Simulation summary

adsorption structure of HBr on bare, non-hydroxylated β-Si3N4(10-10), coverage 0.76 per nm², intact
functional: rev-vdW-DF2//r²SCAN+rVV10
remark: not checked against measurements; at best metastable, as a reacted form is lower in r2SCAN+rVV10
Ead (negative values indicate attraction to the surface): -0.66 eV

SiH4(ads) on I-precovered Mo(321) with an I areal density of 6.3 × 10^14 cm⁻², 1.11 nm² cell
functional: RPBE//rev-vdW-DF2
remark: the same calculation in rev-vdW-DF2 missed its lab check on clean surfaces; an adsorbed state may be short-lived; it may split as it lands
adsorption energy, with more negative values meaning stronger binding: -0.22 eV